DFT results

Crystal & Space group & Theory & Remark & ΔH_mix relative to HfZr₃O₈ (I-42m) and HfTi₃O₈ (I-42m) [meV atom⁻¹] \\
\hline
HfZr2TiO8 & I-42m & r2SCAN+rVV10 & doubtful: it includes the strain energy of another functional's geometry & -22.36 \\
HfZrTi₂O₈ & I-4, tetragonal & PBE0 & doubtful: it includes the strain energy of another functional's geometry & -59.63 \\